RPBE-D3(0) on r2SCAN+rVV10 geometries run on system of one H atom and an unsupported 1H-WS2 monolayer with one vacant S site in its upper face (remark: barely checked against measurements) finished: atomic binding energy at the strongest binding site (free-atom reference, exothermic positive) = 2.37 eV, energy relative to ½ H2 (at its deepest site) = -0.090 eV
HSE06 run on beta-Si3N4 (space group P63/m), Ge on N's site, on the N site with 3 Si neighbours at a mean 1.73 Å, net spin 1 μB at charge 0 and 0 μB at charge -1, in a metastable form at charge -1 (remark: one charge is never the lowest (negative U); such barriers missed their lab check, and real ones can be far lower) finished: classical electron-capture energy barrier from the crossing of the configuration-coordinate curves, initial charge 0 = 0.27 eV, Marcus-theory energy barrier to electron capture, initial charge 0 = 0.26 eV
transition-state theory on rev-vdW-DF2//r2SCAN+rVV10 run on non-crystalline Al2O3 with 7.2 surface OH groups per square nanometer, reaction O-[C3H9Si]* + HfCl4 → O-HfCl3* + [C3H9Si]Cl at a full inhibitor layer of (dimethylamino)trimethylsilane (bound by SiMe3(NMe2) + H* → SiC3H9* + C2H7N; 2.7 per nm²), less one molecule per cell,, surface cell area 1.11 nm², p = 10 Pa (remark: not checked against measurements; one patch of a glass that a learned potential made; the slab has a lower form; with estimated vibrations) finished: log10 of the net turnover frequency in s⁻¹ at 150 °C, neglecting competing reactions = -7.6, log10 of the net turnover frequency in s⁻¹ at 250 °C, neglecting competing reactions = -3.7, log10 of the net turnover frequency in s⁻¹ at 350 °C, neglecting competing reactions = -2.5
RPBE run on Rh (space group Fm-3m), in biaxial tension in (100), equal strains in the plane, free along its normal (remark: not checked against measurements; in r2SCAN an instability sets in before the peak) finished: theoretical biaxial strength at the first true-stress peak = 20.5 GPa, nominal equibiaxial strain at the stress maximum = 9.4 %